Simulation summary

Formula & Space group & Method & E$_{form}$ [eV atom⁻¹] \\
\hline
monoclinic AgHg$_{3}$F$_{7}$ & C2/m, monoclinic & r2SCAN & -1.5 \\
BaNi3S3 & P63/m & r2SCAN & -0.9 \\
monoclinic Na$_{3}$MnPu$_{2}$S$_{6}$ & C2/m, monoclinic & r2SCAN & -1.7 \\
monoclinic Ge$_{3}$AsP$_{2}$ & C2/m, monoclinic & r2SCAN+rVV10 & 0.0 \\